Computed values

Within r2SCAN+U, CsO6OsW (Imma) is found to have a formation energy from the elements of -1.91 eV/atom. La2Ni6Cu11 (R-3m) was studied in r2SCAN, where its formation energy from the elements equals -0.10 eV/atom.